{"formula": "Ca2PdO4", "sg": "Cmmm, No. 65", "xc": "vdW-DF3-opt1", "V/N [Å³ per atom]": 14}
{"formula": "La6FeRuBi2", "sg": "R3m, No. 160", "xc": "PET-OMat-S (machine-learned potential)", "V/N [Å³ per atom]": 31}
{"formula": "KNaMg2As2", "sg": "P4mm", "xc": "r2SCAN meta-GGA", "V/N [Å³ per atom]": 25}
{"formula": "La2YO3", "sg": "P-3m1, No. 164", "case": "+2.4% biaxial strain in the (0001) plane", "xc": "GAM", "V/N [Å³ per atom]": 17}
{"formula": "SbSeH", "sg": "P-1", "xc": "r²SCAN+rVV10", "V/N [Å³ per atom]": 22}
{"formula": "W2Cu", "sg": "P-3m1, No. 164", "xc": "SevenNet-0 (machine-learned potential)", "V/N [Å³ per atom]": 15}
{"formula": "ScInAl2O6", "sg": "P-3m1, No. 164", "xc": "r2SCAN meta-GGA", "V/N [Å³ per atom]": 11}
{"formula": "LaAu2InO4", "sg": "P-3m1, No. 164", "xc": "r2SCAN meta-GGA", "V/N [Å³ per atom]": 17}
{"formula": "BaPtAuGe2", "sg": "I-4m2, No. 119", "xc": "PET-OMAD-S (machine-learned potential)", "V/N [Å³ per atom]": 22}
{"formula": "HfIr2Ga", "sg": "I4/mmm, No. 139", "case": "-0.8% biaxial strain in the (001) plane", "xc": "DFT-LDA", "V/N [Å³ per atom]": 15}
{"formula": "Ga2Al3Sb5", "sg": "Imm2, No. 44", "xc": "PET-OMAD-S (machine-learned potential)", "V/N [Å³ per atom]": 29}
{"formula": "AuAsS2", "sg": "Pm", "xc": "rev-vdW-DF2", "V/N [Å³ per atom]": 24}
{"formula": "BaCaP2As2", "sg": "P-1", "xc": "HSEsol", "V/N [Å³ per atom]": 24}
{"formula": "ZnCdSSe", "sg": "Cm", "case": "at 1.5 GPa", "xc": "r²SCAN+D3(BJ)-ATM", "V/N [Å³ per atom]": 23}
{"formula": "CsKZnSiTe4", "sg": "I222, No. 23", "xc": "r2SCAN meta-GGA", "V/N [Å³ per atom]": 35}
{"formula": "Sc2InAlN4", "sg": "Cmmm, No. 65", "xc": "PET-OMAD-S (machine-learned potential)", "V/N [Å³ per atom]": 11}